formula, symmetry, case, method, remark, result
monoclinic HfO2, P21/c, "N on O's site, on the O site with 3 Hf neighbours at a mean 2.08 Å, net spin 0 μB at charge +3 and 1 μB at charge +2, in a metastable form at charge +3", HISS, one charge is never the lowest (negative U); a lower electronic state was found; such values missed their lab check, full width at half maximum of the emission band at 0 K for electron capture at charge +3 0.63 eV
beta-trisilicon tetranitride, -, "interstitial Rh atom, net magnetization 1 μB (q = +2), 2 μB (q = +1)", DFT-HSE06, such values missed their lab check, full width at half maximum of the emission band at 0 K for electron capture at charge +2 0.62 eV
elemental silicon-I, -, "B-In pair (B_{Si}–In_{Si}), net magnetization 0 μB (q = 0), 1 μB (q = -1)", DFT-HSE06, the spin is unsure; such values missed their lab check, full width at half maximum of the emission band at 0 K for electron capture at charge 0 0.14 eV; PL band width W(0 K) for hole capture by the -1 state 0.09 eV